Within PET-MAD-S 1.6 (machine-learned potential), RbKPdBr2Cl2 (space group P2/m) is found to have a bulk modulus B0 of 13 GPa.
Within DFT (PBEsol), Li2Be2PAs (space group P-6m2) is found to have a bulk modulus B0 of 55 GPa.
Within PET-OMAD-S (machine-learned potential), Sr2NBr (space group R-3m) is found to have a bulk modulus B0 of 48 GPa.
Within DFT (PBEsol), CuInSb (space group Fmmm) is found to have a bulk modulus B0 of 74 GPa.
Within PET-OMAD-S (machine-learned potential), MgVN2 (space group R-3m) is found to have a bulk modulus B0 of 235 GPa.
MnRuAl (space group P4/nmm) was studied in hybrid DFT (HSE06), where its bulk modulus B0 equals 234 GPa.
Within DFT (PBEsol), Cd4BeS5 (space group I-4m2) is found to have a bulk modulus B0 of 66 GPa.
MgZrAuAg (space group F-43m) was studied in EAM (force field), where its bulk modulus B0 equals 116 GPa.
BeZnHg4TeSe5 (space group Cm) was studied in DFT (PBEsol), where its bulk modulus B0 equals 54 GPa.
Ag3Al (space group P-6m2) was studied in DFT (PBEsol), where its bulk modulus B0 equals 114 GPa.
Within DFT (PBEsol), Ba2ScAuO4 (space group P4/mmm) is found to have a bulk modulus B0 of 97 GPa.
Tl3Ga3S3Te2Se (space group P31m) was studied in rVV10, where its bulk modulus B0 equals 27 GPa.
CuBSSe (space group Cc) was studied in PBEsol+U, where its bulk modulus B0 equals 107 GPa.
Within r2SCAN+rVV10, WSn3S5Se3 (space group Pm) is found to have a bulk modulus B0 of 34 GPa.
Within PET-OMat-S (machine-learned potential), BaSrRhNiO6 (space group F-43m) is found to have a bulk modulus B0 of 122 GPa.
Within PET-OMAD-S (machine-learned potential), Hf2TaC2N (space group I4mm) is found to have a bulk modulus B0 of 261 GPa.
Within DFT (PBEsol), In2GaN2As (space group P3m1) is found to have a bulk modulus B0 of 94 GPa.
HfPtPdCu (space group I-4m2) was studied in DFT (PBEsol), where its bulk modulus B0 equals 205 GPa.
InNiBi (space group F-43m) was studied in DFT (r2SCAN), where its bulk modulus B0 equals 82 GPa.
Within N12, Ti3TaC (space group Pm-3m) is found to have a bulk modulus B0 of 178 GPa.
LaAgGaIn (space group F-43m) was studied in MACE-MPA-0 (machine-learned potential), where its bulk modulus B0 equals 57 GPa.
Within HSE06+D3(BJ), CuSbS4 (space group C2/c) is found to have a bulk modulus B0 of 22 GPa.
CdYSn2 (space group P4/mmm) was studied in PET-MAD-S 1.6 (machine-learned potential), where its bulk modulus B0 equals 57 GPa.
gray tin (Sn) was studied in DFT (r2SCAN), where its bulk modulus B0 equals 43 GPa. When Sn (Fd-3m) is measured, the bulk modulus is 42.5 GPa (semiconducting form).
Hf3WN4 (space group Cmmm) was studied in MACE-MPA-0 (machine-learned potential), where its bulk modulus B0 equals 292 GPa.
SrScSn (space group P4/nmm) was studied in PET-OMAD-S (machine-learned potential), where its bulk modulus B0 equals 41 GPa.
Ba2Ca2Zn2Bi3As (space group Cm) was studied in MACE-MPA-0+D3(BJ) (machine-learned potential), where its bulk modulus B0 equals 38 GPa.
Cs2InSb (space group Amm2) was studied in PET-MAD-S 1.6 (machine-learned potential), where its bulk modulus B0 equals 12 GPa.
Within PET-OMat-S (machine-learned potential), YScCS (space group R3m) is found to have a bulk modulus B0 of 110 GPa.
K4Pb2S2TeSe (space group Pm) was studied in DFT (PBEsol), where its bulk modulus B0 equals 14 GPa.
Hf3TiCN3 (space group Immm) was studied in DFT (PBEsol), where its bulk modulus B0 equals 274 GPa.
Within PET-MAD-S 1.6 (machine-learned potential), Cd2HgSe2Te (space group P3m1) is found to have a bulk modulus B0 of 44 GPa.